Simulation summary

* amorphous Si₃N₄ with surface densities of 4.3 NH₂ and 4.3 NH per nm², reaction [C2H3O2]* + MoCp2H2 → H* + [C2H3O2]MoH(C5H5)2 (MoCp2H2 = bis(cyclopentadienyl)dihydridomolybdenum) at a full inhibitor layer of acetic acid (bound by AcOH + NH2* → C2H3O2* + NH3; 4.3 per nm²), less one molecule per cell,, supercell area 1.16 nm², p_gas = 10 Pa: transition-state theory on rev-vdW-DF2//r²SCAN+rVV10 (remark: not checked against measurements; its edge-sharing tetrahedra may be unusually reactive; one patch of a glass that a learned potential made; the slab has a lower form; with estimated vibrations) Arrhenius activation energy of desorption of the gaseous product (250 °C) 0.90 eV, log10 of the rate constant of desorption of the gaseous product in s⁻¹ (250 °C) 11.0
* amorphous SiO₂ with 4.1 OH per nm² after the reaction O-H* + CoCp2 → O-Co(C₅H₅)* + CpH, reaction Co(C5H5)* + H2 → CoH* + CpH, supercell area 1.45 nm², p_gas = 10 Pa: transition-state theory on r²SCAN+rVV10 (remark: not checked against measurements; one patch of a glass that a learned potential made; the precursor's own reaction is doubtful; the slab has a lower form) Arrhenius activation energy of desorption of the gaseous product (250 °C) 1.86 eV, log10 of the prefactor of desorption of the gaseous product in s⁻¹ (250 °C) 18.6, log10 of the rate constant of desorption of the gaseous product in s⁻¹ (250 °C) 0.6
* AlN(0001), with NH2 on three in four of the top Al atoms and NH3 on the rest, carrying the product of N-H* + RuCp2 → N-Ru(C5H5)* + CpH, reaction Ru(C5H5)* + H2 → RuH* + CpH, supercell area 1.00 nm², p_gas = 10 Pa: transition-state theory on rev-vdW-DF2//r²SCAN+rVV10 (remark: not checked against measurements; a structure isn't fully relaxed; the polar slab has an unscreened field; the reference surface relaxed to a lower form) Arrhenius activation energy of desorption of the gaseous product (250 °C) 2.19 eV, log10 of the rate constant of desorption of the gaseous product in s⁻¹ (250 °C) -3.1
* pristine Co(0001), reaction C6H9* + H2O → hexyne + OH* at a full inhibitor layer of 3-hexyne (bound by hexyne → C6H9* + ½ H2; 3.4 per nm²), supercell area 1.47 nm², p_gas = 10 Pa: transition-state theory on rev-vdW-DF2//r²SCAN+rVV10 (remark: r2SCAN+rVV10 missed its lab check on layers' densities and losses) Arrhenius activation energy of desorption of the gaseous product (250 °C) 1.22 eV, log10 of the rate constant of desorption of the gaseous product in s⁻¹ (250 °C) 8.9